Computed values

Compound, System, Theory, Remark, Result
single In atom on freestanding monolayer h-BN with one N vacancy, "as adsorbed, incident from above", r2SCAN+rVV10, -, Bader charge on the In atom 0.37 e; local magnetic moment on the In atom from Hirshfeld partitioning 0.00 μB; total magnetization 0 μB; minimum In–B separation 2.50 Å
"indium zinc oxide (amorphous, 1 In per 5 Zn)", "12 In atoms, melt-quench model no. 2, without defects", DFT-r2SCAN, "such values missed their lab check, which had only other elements; a learned potential made the glass", "absolute indium-115 quadrupolar coupling C_Q averaged over all indium atoms 143 MHz; mean abs(C_Q) of ¹¹⁵In (8 sites, In–O CN = 5) 151 MHz; mean abs(C_Q) of ¹¹⁵In (4 sites, In–O CN = 6) 127 MHz"
gas-phase dissociation Zr(MeCp)2Me⁺ → Zr(MeCp)Me + MeCp⁺, -, ωB97M-V//ωB97X-D3(BJ), not checked against measurements; a ground state's spin is unsure, energy of dissociation at 0 K 7.19 eV
a shorted capacitor of wurtzite Al0.86Sc0.14N (0001) between Mo(111) electrodes, "8 cation planes thick, ordered alloy with zigzag chains of the rarer cation, bcc Mo strained to fit the film, abrupt single-domain model", TASK on r2SCAN+rVV10 geometries, the same calculation in r2SCAN+rVV10 missed its lab check; the electrode is strained by up to 5.8%; includes any change in the interface's bonding, electron barrier change ΔΦn upon polarization switching (away from the electrode minus toward it) 0.28 eV
reaction of H₃O⁺(aq) with the SiCN model cluster Si(OH)₃-NHCH₃ that hydrolyzes the Si–N bond, "with 3 extra explicit water molecules and 1 M etchant, via an associative route", PBE0-D3(BJ)/SMD//B3LYP-D4, this method missed its lab check; the change with temperature is unreliable; ωB97M-V's Si-N barriers are far below those from measured etch rates, per-bond log10 TST rate (rate in s⁻¹) for 1 M etchant at T = 80 °C 7.2; per-bond log10 TST rate (rate in s⁻¹) for 1 M etchant at T = 160 °C 7.9
AlHF₂(a) → AlHF(a) + F(a) on the Ir(111) facet, -, RPBE//rev-vdW-DF2, "the barrier may be too low, as DFT didn't follow the whole path; the barrier may be far too high, as the path may not begin at the reactant's lowest pose", "Ea,app (from the gas-phase reactant) 0.69 eV"
an adatom of F on free-standing monolayer GaTe, -, r2SCAN+rVV10, the same atoms are lower as another defect; not checked against measurements, formation energy of the neutral defect relative to gas-phase F₂ -1.59 eV
gas-phase reaction Hf(vinyl)4 → HfH(vinyl)3 + C2H2, -, ωB97M(2)//ωB97M-V, not checked against measurements; the saddle lies below the separated products, "HTS − H_reactants at 298 K, single step 167.0 kJ/mol"
formation of IrH₃(CO)₃ from IrH(CO)₃ and H₂ by gas-phase oxidative addition, -, PW6B95-D3(BJ)//ωB97X-D3(BJ), the same calculation in ωB97M-V missed its lab check on activation energies, ΔH‡(298 K) relative to separated reactants on the singlet surface 3.3 kJ/mol
zinc-blende silicon carbide, "hydrogen in an interstitial position complexed with a silicon monovacancy (Hᵢ–V_Si), 3C polytype, charge -1, spin 1, about C3v symmetry, nucleus: Si with 4 C at 1.83 to 1.91 Å, 1.83 Å from the atom with the most spin, mean of 3 alike", PBEsol on HSE06 geometries, -, Voronoi spin population of the atom 0.007 electrons
bare α-Al2O3(0001), "Si atom (in C2H6FSi; bonded to F and 2 C, and to O of the surface) of reacted SiMe3F (split into C2H6FSi (on Al and O) and CH3 (on Al)), coverage 0.73 per nm²", PBEsol ΔSCF on r2SCAN+rVV10 geometries, not checked against measurements; other products may be lower, core-level Si 2p3/2 binding-energy shift (relative to Si bonded to F and 3 C in gaseous SiMe3F) 0.53 eV
(-111) face of bare monoclinic ZrO₂, "ordered monolayer of the amine C12H27N (R-NH2 → RNH2*, R = dodecyl), 4.51 molecules/nm², 2 per cell", r2SCAN+rVV10 on rev-vdW-DF2 geometries, this kind of calculation missed its lab check; such changes were mostly too negative, "work function change upon coating (vacuum level shift, no band bending) -2.39 eV"
sphalerite-structure AlN:Sc (33.3 at.% of cations), "stress-free, Al₃₂Sc₁₆N₄₈ SQS supercell, one configuration", DFT (LDA), not checked against measurements, energy relative to the wurtzite-type (B4) structure 103.2 meV per formula unit
cubic gallium(III) arsenide, "hydrogen in an interstitial position complexed with a gallium monovacancy (Hᵢ–V_Ga), charge 0, spin 1, about Cs symmetry, nucleus: As with 3 Ga at 2.44 to 2.47 Å, 3.68 Å from the atom with the most spin", r2SCAN on HSE06 geometries, "the ground state is unsure; rough, as it's sensitive to the k-mesh", eQV_zz/h at the ⁷⁵As nucleus 32.3 MHz
bare (100)-oriented TiN surface, "ordered monolayer of the alkyne C6H10 (R-C≡CH → RCC* + ½ H2, R = butyl), 4.48 molecules/nm², 2 per cell", rev-vdW-DF2, -, number of tail bonds in the gauche conformation 0 per cell; average number of bonds anchoring the adsorbate to the surface 1 per molecule; mean molecule–substrate carbon–titanium bond distance 2.08 Å
Si₂H₆* → 2 SiH₃* on F-precovered Mo(110) (7.1 F/nm²), lateral cell area: 1.12 nm², harmonic transition-state theory on RPBE//rev-vdW-DF2, "the layer rearranges into a higher form than its reference, and a lower one may exist; an adsorbate has partly split; an adsorbed state may be short-lived; it may split as it lands; further bonds break past the saddle", log10 k_fwd (s⁻¹) at 200 °C 9.9; log10 k_fwd (s⁻¹) at 300 °C 10.4; log10 k_fwd (s⁻¹) at 400 °C 10.8